Compound  Symmetry  Method  Result
Mg₂Ga₇Al₂  P-1  r²SCAN  number of 4s electrons per gallium atom in filled states 1.2; occupied Ga 4s band center relative to the Fermi level -6.12 eV; number of 4p electrons per gallium atom in filled states 2.2; occupied Ga 4p band center relative to the Fermi level -3.68 eV; number of 3p electrons per aluminum atom in filled states 2.0; occupied Al 3p band center relative to the Fermi level -4.44 eV
SrAg2InGa  Imm2  r²SCAN  number of 4d electrons per silver atom in filled states 9.8; occupied Ag 4d band center relative to the Fermi level -5.06 eV; number of 5s electrons per indium atom in filled states 1.3; occupied In 5s band center relative to the Fermi level -5.65 eV; number of 5p electrons per indium atom in filled states 2.6; occupied In 5p band center relative to the Fermi level -2.59 eV
Nb6FeIr  Pm-3  r²SCAN  number of 4d electrons per niobium atom in filled states 4.3; occupied Nb 4d band center relative to the Fermi level -2.18 eV; number of 3d electrons per iron atom in filled states 6.6; occupied Fe 3d band center relative to the Fermi level -2.63 eV; number of 5d electrons per iridium atom in filled states 7.8; occupied Ir 5d band center relative to the Fermi level -3.53 eV
Ba₂NdSbO₆  R-3  r²SCAN  number of 5p electrons per antimony atom in filled states 1.1; band center ε_5p − E_VBM of occupied Sb states -3.76 eV; number of 2p electrons per oxygen atom in filled states 5.1; band center ε_2p − E_VBM of occupied O states -1.48 eV
Mn₂RuSn  I-4m2  r²SCAN  number of 5p electrons per tin atom in filled states 3.2; occupied Sn 5p band center relative to the Fermi level -4.07 eV
V₃Mn₂Rh  P4/mmm  r²SCAN  number of 3d electrons per vanadium atom in filled states 3.9; occupied V 3d band center relative to the Fermi level -2.14 eV; number of 3d electrons per manganese atom in filled states 5.8; occupied Mn 3d band center relative to the Fermi level -2.67 eV; number of 4d electrons per rhodium atom in filled states 8.3; occupied Rh 4d band center relative to the Fermi level -3.55 eV
Zr₂B₃  Cmcm  r²SCAN  number of 4d electrons per zirconium atom in filled states 2.9; occupied Zr 4d band center relative to the Fermi level -2.53 eV; number of 2p electrons per boron atom in filled states 2.5; occupied B 2p band center relative to the Fermi level -3.87 eV
ZrPdCuAl  P-6m2  r²SCAN  number of 3p electrons per aluminum atom in filled states 2.5; occupied Al 3p band center relative to the Fermi level -2.85 eV
AgSeF5  Cc  r²SCAN  number of 4d electrons per silver atom in filled states 9.9; band center ε_4d − E_VBM of occupied Ag states -0.62 eV; number of 4p electrons per selenium atom in filled states 1.7; band center ε_4p − E_VBM of occupied Se states -6.67 eV; number of 2p electrons per fluorine atom in filled states 5.4; band center ε_2p − E_VBM of occupied F states -4.16 eV
Pb3V2O8  R-3m  r²SCAN  number of 2p electrons per oxygen atom in filled states 4.8; band center ε_2p − E_VBM of occupied O states -2.19 eV
AgSn₂Bi  P4/mmm  r²SCAN+rVV10  number of 4d electrons per silver atom in filled states 9.8; occupied Ag 4d band center relative to the Fermi level -5.17 eV; number of 5s electrons per tin atom in filled states 1.7; occupied Sn 5s band center relative to the Fermi level -6.69 eV; number of 5p electrons per tin atom in filled states 2.5; occupied Sn 5p band center relative to the Fermi level -3.30 eV
V₆CrMn  Amm2  r²SCAN  number of 3d electrons per vanadium atom in filled states 4.0; occupied V 3d band center relative to the Fermi level -1.58 eV; number of 3d electrons per chromium atom in filled states 5.2; occupied Cr 3d band center relative to the Fermi level -1.64 eV; number of 3d electrons per manganese atom in filled states 5.9; occupied Mn 3d band center relative to the Fermi level -2.03 eV
BaLaNiO₄  I4mm  r²SCAN+U  number of 3d electrons per nickel atom in filled states 8.1; occupied Ni 3d band center relative to the Fermi level -3.77 eV; number of 2p electrons per oxygen atom in filled states 5.0; occupied O 2p band center relative to the Fermi level -2.40 eV
La2Ru7B8  P42/m  r²SCAN  number of 5d electrons per lanthanum atom in filled states 1.9; occupied La 5d band center relative to the Fermi level -3.04 eV; number of 4f electrons per lanthanum atom in filled states 0.2; occupied La 4f band center relative to the Fermi level -2.04 eV; number of 4d electrons per ruthenium atom in filled states 7.1; occupied Ru 4d band center relative to the Fermi level -3.31 eV
K₃CmSb₂O₆  P-3m1  r²SCAN  number of 3p electrons per potassium atom in filled states 6.0; band center ε_3p − E_VBM of occupied K states -13.08 eV; Cm 6d orbital occupancy per atom 1.3; ε_6d − E_VBM (Cm, occupied states) -3.15 eV; Cm 5f orbital occupancy per atom 7.1; ε_5f − E_VBM (Cm, occupied states) -0.87 eV
NaCu₄F₈  C2/m  r²SCAN+U  number of 3d electrons per copper atom in filled states 9.4; occupied Cu 3d band center relative to the Fermi level -4.31 eV; number of 2p electrons per fluorine atom in filled states 5.7; occupied F 2p band center relative to the Fermi level -5.86 eV
La₂Rh₄Sb₃As  P-4m2  r²SCAN  number of 5d electrons per lanthanum atom in filled states 2.2; occupied La 5d band center relative to the Fermi level -2.50 eV; number of 4f electrons per lanthanum atom in filled states 0.2; occupied La 4f band center relative to the Fermi level -1.82 eV; number of 4d electrons per rhodium atom in filled states 8.4; occupied Rh 4d band center relative to the Fermi level -2.71 eV
Bi₃MnO₇  Pm  r²SCAN+U  number of 6s electrons per bismuth atom in filled states 1.7; band center ε_6s − E_VBM of occupied Bi states -8.41 eV; number of 6p electrons per bismuth atom in filled states 1.3; band center ε_6p − E_VBM of occupied Bi states -4.09 eV; number of 3d electrons per manganese atom in filled states 4.8; band center ε_3d − E_VBM of occupied Mn states -4.15 eV
Hf₂CuGe  P2₁/m  r²SCAN  number of 4p electrons per germanium atom in filled states 3.3; occupied Ge 4p band center relative to the Fermi level -3.17 eV
C₂₆H₂₄CoF₂N₈O₁₀  P-1  r²SCAN+rVV10  number of 2p electrons per nitrogen atom in filled states 3.3; band center ε_2p − E_VBM of occupied N states -6.64 eV; number of 1s electrons per hydrogen atom in filled states 0.6; band center ε_1s − E_VBM of occupied H states -7.52 eV; number of 2p electrons per fluorine atom in filled states 5.1; band center ε_2p − E_VBM of occupied F states -7.81 eV
RaCdAs2O7  P-1  r²SCAN  number of 4d electrons per cadmium atom in filled states 9.9; band center ε_4d − E_VBM of occupied Cd states -5.85 eV; number of 4s electrons per arsenic atom in filled states 0.5; band center ε_4s − E_VBM of occupied As states -8.27 eV; number of 4p electrons per arsenic atom in filled states 1.2; band center ε_4p − E_VBM of occupied As states -4.40 eV
Sr₂CoZrO₆  Fm-3m  r²SCAN+U  number of 3d electrons per cobalt atom in filled states 6.8; band center ε_3d − E_VBM of occupied Co states -3.76 eV; number of 4d electrons per zirconium atom in filled states 1.9; band center ε_4d − E_VBM of occupied Zr states -3.26 eV; number of 2p electrons per oxygen atom in filled states 5.1; band center ε_2p − E_VBM of occupied O states -2.23 eV
IrCl₆F₂  P2₁/c  r²SCAN+rVV10  number of 5d electrons per iridium atom in filled states 6.8; band center ε_5d − E_VBM of occupied Ir states -3.48 eV; number of 3p electrons per chlorine atom in filled states 4.9; band center ε_3p − E_VBM of occupied Cl states -3.09 eV; number of 2p electrons per fluorine atom in filled states 5.5; band center ε_2p − E_VBM of occupied F states -3.71 eV
NaS₃  P2₁/c  r²SCAN  number of 3p electrons per sulfur atom in filled states 4.3; band center ε_3p − E_VBM of occupied S states -3.21 eV
CdP₂  P2₁/c  r²SCAN  number of 4d electrons per cadmium atom in filled states 10; band center ε_4d − E_VBM of occupied Cd states -8.99 eV; number of 3p electrons per phosphorus atom in filled states 3.8; band center ε_3p − E_VBM of occupied P states -3.95 eV
W2Ga5  P4/mbm  r²SCAN  number of 5d electrons per tungsten atom in filled states 5.2; occupied W 5d band center relative to the Fermi level -3.07 eV; number of 4s electrons per gallium atom in filled states 1.0; occupied Ga 4s band center relative to the Fermi level -7.50 eV; number of 4p electrons per gallium atom in filled states 2.1; occupied Ga 4p band center relative to the Fermi level -4.48 eV
Sc₆MgBi₂  P-62m  r²SCAN  number of 3d electrons per scandium atom in filled states 1.9; occupied Sc 3d band center relative to the Fermi level -1.10 eV; number of 6s electrons per bismuth atom in filled states 1.7; occupied Bi 6s band center relative to the Fermi level -11.51 eV; number of 6p electrons per bismuth atom in filled states 4.0; occupied Bi 6p band center relative to the Fermi level -3.15 eV
PrSbO₄  P2₁/c  r²SCAN  number of 5d electrons per praseodymium atom in filled states 1.1; band center ε_5d − E_VBM of occupied Pr states -2.11 eV; number of 5s electrons per antimony atom in filled states 0.7; band center ε_5s − E_VBM of occupied Sb states -7.46 eV; number of 5p electrons per antimony atom in filled states 1.1; band center ε_5p − E_VBM of occupied Sb states -4.13 eV
Ag3TcCl8  C222  r²SCAN+rVV10  number of 4d electrons per silver atom in filled states 9.8; occupied Ag 4d band center relative to the Fermi level -2.56 eV; number of 4d electrons per technetium atom in filled states 5.1; occupied Tc 4d band center relative to the Fermi level -3.67 eV; number of 3p electrons per chlorine atom in filled states 5.4; occupied Cl 3p band center relative to the Fermi level -3.10 eV
KZn₄(BO₃)₃  P2/c  r²SCAN  number of 2p electrons per oxygen atom in filled states 5.2; band center ε_2p − E_VBM of occupied O states -3.28 eV
Ba7TeSe5  Cmcm  r²SCAN+rVV10  number of 5p electrons per barium atom in filled states 6.0; occupied Ba 5p band center relative to the Fermi level -14.71 eV; number of 5s electrons per tellurium atom in filled states 1.9; occupied Te 5s band center relative to the Fermi level -11.91 eV; number of 5p electrons per tellurium atom in filled states 5.4; occupied Te 5p band center relative to the Fermi level -3.61 eV
vacancy-ordered double perovskite Cs₂RuBr₆  -  r²SCAN+rVV10  number of 5p electrons per cesium atom in filled states 6.0; band center ε_5p − E_VBM of occupied Cs states -7.13 eV; number of 4d electrons per ruthenium atom in filled states 6.5; band center ε_4d − E_VBM of occupied Ru states -3.18 eV; number of 4p electrons per bromine atom in filled states 5.4; band center ε_4p − E_VBM of occupied Br states -2.18 eV